Sc3Hf4Zr4 (space group Immm) was studied in DFT (PBEsol), where its lowest ω_opt(Γ) (< 0 if imaginary) equals 29.42 1/cm.

Within DFT (r2SCAN), In3Pd4 (space group R-3) is found to have a lattice parameter a of 12.19 angstrom and a c-axis lattice parameter of 5.596 angstrom.

Ge3SiC4 (space group Pm) was studied in GFN1-xTB (tight binding) (remark: doubtful: it relaxed to a cell whose proportions differ from the given one's by over 8%), where its electronic DOS in a window of about ±0.4 eV centered on the Fermi energy equals 0.243 states/eV per atom.

Ga4Pd2Cu2Y3 (space group Cm) was studied in DFT (r2SCAN), where its electronic DOS in a window of about ±0.4 eV centered on the Fermi energy equals 0.558 states/eV per atom and its ΔH_mix relative to Y3Pd4Ga4 (Immm) and Y3Cu4Ga4 (Immm) equals 0.589 meV atom⁻¹.